Computed values

| crystal | space group | system | functional | calculated band gap energy at the crystal face [eV] |
|---|---|---|---|---|
| monoclinic TeSeO(10-1) surface | P21/m | Te-terminated, with O beneath | r²SCAN+rVV10 | 1.51 |
| IrF5 | C2/c | (510) surface, ending in F over half a plane of F, half a plane of F, F, 2 Ir and 4 F | r²SCAN+rVV10 | 0.43 |
| tetragonal CuGaAl4Se8(103) surface | P-42m | terminated by 2 Se, with 2 Al beneath | r2SCAN | 0.76 |
| apatite-type Sr5(AsO4)3F(0001) surface | - | terminated by half a layer of Sr, with 3 O beneath | r2SCAN | 4.79 |
| monoclinic NaCaMn2(HPO4)2(PO4) | C2/c | (110) face, O-terminated, with O and MnH2O beneath | r²SCAN+U | 3.81 |
| rhombohedral Ba4Ir3TaO12(01-12) surface | R-3m | Ba-terminated, with O beneath | r2SCAN | 0.36 |
| monoclinic Mg3Te2Se(010) surface | Cc | Mg-terminated, with MgTeSe beneath | r²SCAN+rVV10 | 2.94 |
| monoclinic AgInTeS(010) surface | Cc | InTeS-terminated, with Ag beneath | r²SCAN+rVV10 | 0.65 |